Calculated properties

| compound | space group | system | method | result |
|---|---|---|---|---|
| La₆AlSb₂ | P6̄2m, hexagonal | - | r2SCAN+D3(BJ) | average DOS within approximately ±0.2 eV of the Fermi level 1.162 states/eV per atom |
| ZrPd₂O₆ | P3̄1m, trigonal | (112̄0) surface plane, 10.2 Å thick layer | SevenNet-l3i5 (machine-learned potential) | γ_surf 1.1 J/m^2 |